DFT results

GaCa3O (Pm-3m) by HSEsol → density of electronic states g(E) within roughly 0.2 eV on either side of the Fermi level 0.535 states/eV per atom
Al3GaN3As (Amm2), lattice fixed to that of GaAl3N3P by rSCAN → density of electronic states g(E) within roughly 0.2 eV on either side of the Fermi level 0.066 states/eV per atom
InHf4MgN2 (P-6m2), lattice fixed to that of MgTi4InN2 by DFT-HSE06 → density of electronic states g(E) within roughly 0.2 eV on either side of the Fermi level 0.280 states/eV per atom
VFe (Pm-3m), biaxially strained by -2% in the (001) plane by DFT-r2SCAN (remark: doubtful) → density of electronic states g(E) within roughly 0.2 eV on either side of the Fermi level 0.907 states/eV per atom, average v_F 3.672 10⁵ m/s, spin polarization ratio near the Fermi energy 29.27 %, largest local magnetic moment (spin contribution) 2.306 μB, ΔE vs. the undeformed cell 7.443 meV atom⁻¹, avg. in-plane stress (+ = tension) -4.639 GPa [expt.: unstrained VFe (Pm-3m): ordered moment = 0.9 μB (for Fe, ordered alloy, sublattice average, slight atomic disorder, neutron diffraction)]
Ga2CuTe4 (P-42m) by BLYP → density of electronic states g(E) within roughly 0.2 eV on either side of the Fermi level 0.506 states/eV per atom
Al2V6C (Immm) by DFT-HSE06 → density of electronic states g(E) within roughly 0.2 eV on either side of the Fermi level 0.302 states/eV per atom
Hf2CSb (P63/mmc) by DFT-PBEsol → density of electronic states g(E) within roughly 0.2 eV on either side of the Fermi level 0.454 states/eV per atom
rock-salt HfN (Fm-3m), +1.8% shear strain between [110] and [001] by DFT-r2SCAN → density of electronic states g(E) within roughly 0.2 eV on either side of the Fermi level 0.295 states/eV per atom, average v_F 11.11 10⁵ m/s, ΔE vs. the undeformed cell 1.406 meV atom⁻¹, τ_shear 2.156 GPa
MoHfTiSi6 (P2) by vdW-DF-cx → density of electronic states g(E) within roughly 0.2 eV on either side of the Fermi level 0.264 states/eV per atom
GaNiPdTi (F-43m), lattice fixed to that of TiPdNiAl by M06-SX → density of electronic states g(E) within roughly 0.2 eV on either side of the Fermi level 0.425 states/eV per atom, largest local magnetic moment (spin contribution) 0.002 μB
ordered Ga1.5Al0.5PBi (R3m) by DFT (LDA) → density of electronic states g(E) within roughly 0.2 eV on either side of the Fermi level 0.084 states/eV per atom
RuCo4Al5 (P4/mmm) by WC → density of electronic states g(E) within roughly 0.2 eV on either side of the Fermi level 0.373 states/eV per atom
InRh3Mg2 (Cmmm), uniaxial strain ∥ [100]: -2.25% by MS0 → density of electronic states g(E) within roughly 0.2 eV on either side of the Fermi level 0.352 states/eV per atom, ΔE vs. the undeformed cell 5.518 meV atom⁻¹, uniaxial stress (tension positive) -4.990 GPa
Fe4Ir (I4/m) by GAM → density of electronic states g(E) within roughly 0.2 eV on either side of the Fermi level 0.561 states/eV per atom, spin polarization ratio near the Fermi energy -45.95 %, largest local magnetic moment (spin contribution) 2.901 μB
PtPd2Ta (P4/mmm), lattice fixed to that of VPd2Pt by DFT-HSE06 → density of electronic states g(E) within roughly 0.2 eV on either side of the Fermi level 1.050 states/eV per atom, average v_F 2.927 10⁵ m/s
AlCuW2 (Pmmm), lattice fixed to that of Ti2CuAl by r²SCAN+SOC → density of electronic states g(E) within roughly 0.2 eV on either side of the Fermi level 0.552 states/eV per atom, average v_F 4.345 10⁵ m/s
FeVF6 (R-3), biaxially strained by -1% in the (0001) plane by MS-PBEl → density of electronic states g(E) within roughly 0.2 eV on either side of the Fermi level 0.650 states/eV per atom, spin polarization ratio near the Fermi energy -100 %, largest local magnetic moment (spin contribution) 4.076 μB
Sr4MgAg (P4/mmm), on the lattice of Ca4MgAg by DFT-PBEsol → density of electronic states g(E) within roughly 0.2 eV on either side of the Fermi level 0.895 states/eV per atom, directionally averaged bare plasma frequency 3.569 eV, in-plane Drude plasma frequency 3.670 eV, bare c-axis plasma frequency ω_p,c 3.358 eV, mean ρ_0 × λ over crystal directions 16.47 10⁻¹⁶ Ω m², in-plane ρ_0 × λ (⊥ c) 15.21 10⁻¹⁶ Ω m²
Ta4Ti3 (P6/mmm) by DFT (LDA) (remark: doubtful: it relaxed to a cell whose proportions differ from the given one's by over 8%) → density of electronic states g(E) within roughly 0.2 eV on either side of the Fermi level 1.257 states/eV per atom
Nb2GaP (R-3m) by WC → density of electronic states g(E) within roughly 0.2 eV on either side of the Fermi level 0.597 states/eV per atom, average v_F 4.111 10⁵ m/s
Zn2AuGe (P63/mmc) by DFT-HSE06 → density of electronic states g(E) within roughly 0.2 eV on either side of the Fermi level 0.398 states/eV per atom
Ta4Zr2C3 (P3m1) by HSE12s+SOC → density of electronic states g(E) within roughly 0.2 eV on either side of the Fermi level 0.584 states/eV per atom
V6PtNi (Pm-3) by DFT (LDA) → density of electronic states g(E) within roughly 0.2 eV on either side of the Fermi level 1.350 states/eV per atom
ZnNiSb (F-43m) by DFT-r2SCAN → density of electronic states g(E) within roughly 0.2 eV on either side of the Fermi level 0.361 states/eV per atom, average v_F 8.860 10⁵ m/s, directionally averaged bare plasma frequency 6.778 eV, mean ρ_0 × λ over crystal directions 9.855 10⁻¹⁶ Ω m²
NiPtRhW (I-4m2) by r²SCAN+rVV10 → density of electronic states g(E) within roughly 0.2 eV on either side of the Fermi level 0.583 states/eV per atom, average v_F 4.339 10⁵ m/s
SnAuHf4N2 (P-6m2) by DFT-PBEsol → density of electronic states g(E) within roughly 0.2 eV on either side of the Fermi level 0.369 states/eV per atom, isotropic shear modulus μ (Hill approximation) 88.78 GPa, Young's modulus (Voigt–Reuss–Hill average) 228.3 GPa, second-order elastic constant C11 278.7 GPa, second-order elastic constant C12 108.8 GPa, second-order elastic constant C13 132.3 GPa
CaGe2Al2 (P4/nmm) by r²SCAN+SOC → density of electronic states g(E) within roughly 0.2 eV on either side of the Fermi level 0.304 states/eV per atom
Ir7Fe (Fm-3m), under 5 GPa by DFT-HSE06 (remark: not the ground state; doubtful) → density of electronic states g(E) within roughly 0.2 eV on either side of the Fermi level 0.628 states/eV per atom
In3CuY (I4mm) by WC → density of electronic states g(E) within roughly 0.2 eV on either side of the Fermi level 0.232 states/eV per atom
V2BC (Amm2) by DFT-HSE06 → density of electronic states g(E) within roughly 0.2 eV on either side of the Fermi level 0.359 states/eV per atom, average v_F 5.486 10⁵ m/s
Ta5NbCN2 (P3m1) by DFT-HSE06 (remark: doubtful) → density of electronic states g(E) within roughly 0.2 eV on either side of the Fermi level 0.308 states/eV per atom
TiYLa2 (Pmmm) by AM05 → density of electronic states g(E) within roughly 0.2 eV on either side of the Fermi level 1.429 states/eV per atom, average v_F 2.911 10⁵ m/s